DFT (r2SCAN) predicts that cubic TcH (Fm-3m, cubic) has a volume of 8 Å³/atom.